We ran r²SCAN+rVV10 on a surface Ru atom (bonded to 9 Ru, and to C and Al of the adsorbate; 0.1 Å above the adsorbate-free surface's top heavy atom; one of 2 alike) beside intact adsorbed AlEt3 on bare Ru(0001) (coverage 0.99 per nm²) (remark: partly dissociated, with a bond stretched by over 18%) and found that its lower end of the Ru–Ru bond-length range is 2.63 Å, its longest Ru-Ru bond distance is 2.85 Å, its d(Ru–C_ads) is 2.25 Å and its d(Ru–Al_ads) is 2.52 Å.